transition-state theory on optB88-vdW//r2SCAN+rVV10 (no better than guessing on published processes) run on bare Ru(0001) surface versus a methylated amorphous SiO₂ surface used to model SiOCH, with 2.8 Si-CH₃ and 1.4 OH per nm², initial uptake of bis(ethylcyclopentadienyl)ruthenium after the inhibitor 2,2,6,6-tetramethyl-3,5-heptanedione (enol) (100 Pa; a layer with a one-molecule gap in each cell wherever it stays), precursor at 10 Pa (remark: r2SCAN+rVV10 missed its lab check on sticking probabilities; first steps on ideal surfaces, not a film's selectivity; one patch of a glass that a learned potential made; the limits are for a further step that takes 1 s or no time; the slab may have a lower form; this approach missed its lab check on selectivity; uptake on Ru(0001) is rough; uptake on SiOCH may be too high) finished: lower estimate of log10 of the relative uptake rate, Ru(0001) vs. SiOCH, at T = 150 °C = 14.4, upper limit of the log10 uptake-rate ratio Ru(0001)/SiOCH at 150 °C = 18.1